Computed values

Calculations on surface decomposition of SiH2* to SiH* + H* on the Si termination of CoSi2(111) with RPBE//rev-vdW-DF2 (remark: not checked against measurements) yield a reaction energy (each species adsorbed separately) of -0.42 eV. Calculations on the ligand transfer F* + GeCl4 → Cl* + GeFCl3, which hands Cl to a top Hf atom (originally bonded to 6 F) on HfF4(100) surface (1.52 nm² slab cell) with r2SCAN+rVV10 yield a Bader charge of the reacting Hf atom at the transition state of 2.90 e, a Bader charge of the reacting F atom at the transition state of -0.74 e, a Bader charge of the reacting Ge atom at the transition state of 2.02 e and a Bader charge of the reacting Cl atom at the transition state of -0.55 e. Calculations on the reaction of adsorbed acac with adsorbed O to give adsorbed CH3C(O)CHC(CH2)O and OH on Mo(111) (acac: acetylacetonate) with rev-vdW-DF2 (remark: this method missed its lab check) yield an activation barrier from the separately adsorbed reactants of 0.78 eV. With r2SCAN ΔSCF on r2SCAN+rVV10 geometries, we obtain for a B atom (in a molecule with no bond to the surface; bonded to 4 H and B; one of 2 alike) of intact adsorbed B2H6 on clean a-InGaZnO4 slab (at a coverage of 0.86/nm²) (remark: not checked against measurements; one small patch, and a learned potential made the glass; at best metastable, as a reacted form is lower) a core-level B 1s binding-energy shift (relative to B bonded to 4 H and B in gaseous B2H6) of -0.39 eV, an initial-state part of the B 1s shift (relative to B bonded to 4 H and B in gaseous B2H6) of 1.06 eV and a final-state (screening) part of the B 1s shift (relative to B bonded to 4 H and B in gaseous B2H6) of -1.45 eV. Calculations on an In atom (neighbours O at 2.01, 2.07, 2.11 and 2.14 Å; nearest metal In at 3.14 Å; 2.53 Å from the defect) at an O vacancy (charge +1; the missing O was bonded to 3 In and 1 Zn; nearest metals In at 2.1 Å, In at 2.5 Å, Zn at 2.6 Å, In at 2.9 Å and Zn at 3.4 Å) in amorphous In-Zn oxide (In:Zn = 1:1) with LAK on r2SCAN geometries (remark: a learned potential made the glass; it may ionize in a larger cell; this form is never the stable one in HSE06) yield a net s spin on the atom (in its PAW sphere) of 0.007 electrons, a net p spin on the atom (in its PAW sphere) of 0.005 electrons and a net d spin on the atom (in its PAW sphere) of 0.006 electrons. With HSE06-D3(BJ)//r2SCAN+rVV10, we obtain for the reaction Mo(C6H6)2 → Mo(C6H6)* + C6H6 at a full inhibitor layer of aniline (bound by aniline + OH* → C6H6N* + H2O; 4.5 per nm²), less one molecule per cell, on amorphous Al2O3 with 7.2 OH per nm² (1.11 nm² cell) (remark: not checked against measurements; from a constrained structure, not a true saddle; one patch of a glass that a learned potential made; the constraint may raise the top; the slab has a lower form) an activation barrier (from the adsorbed state) of 5.01 eV. With PBE0-D3(BJ)//ωB97X-D3(BJ), we obtain for the gas-phase EI fragmentation pathway RhH(CO) + e⁻ → Rh(CO) + H⁺ + 2e⁻ (remark: not checked against measurements) a thermochemical threshold energy at 0 K of 16.34 eV. With transition-state theory on ωB97M-V//r2SCAN+rVV10, we obtain for the reaction [C8H17O3P]H* + Ru(EtCp)2 → [C8H17O3P]Ru(EtCp)* + EtCpH (Ru(EtCp)2 = bis(ethylcyclopentadienyl)ruthenium) at a full inhibitor layer of octylphosphonic acid (bound by OctPO3H2 + OH* → PC8H18O3* + H2O; 0.7 per nm²) on model SiOCH: methylated a-SiO2, 2.8 Si-CH3 nm⁻², 1.4 OH nm⁻² (supercell area 1.45 nm², p_gas = 10 Pa) (remark: not checked against measurements; an unconfirmed saddle; one patch of a glass that a learned potential made; the slab may have a lower form; with estimated vibrations) a Arrhenius activation energy of the reaction from the adsorbed state (250 °C) of 2.43 eV, a log10 of the rate constant of the reaction from the adsorbed state in s⁻¹ (250 °C) of -10.2, a log10 of the reverse rate constant in s⁻¹ (250 °C) of 3.8 and a log10 of the forward rate per site in s⁻¹, ignoring the reverse reaction (250 °C) of -15.5.